rev-vdW-DF2 run on Br loss from NbBr5* to give NbBr4* and Br* on the Si-terminated (10-12) facet of NbSi2 already carrying 9.8 H adatoms per nm², in-plane cell area 1.53 nm² (remark: the surface itself rearranges; the layer rearranges into a higher form than its reference, and a lower one may exist) finished: Nb-Br distance in the transition state (breaking bond) = 3.06 Å, magnitude of the transition state's imaginary frequency (rigid slab) = 109 cm-1, net Bader charge on the adsorbate in the transition state = -1.22 e, zero-point correction to the forward barrier = -0.01 eV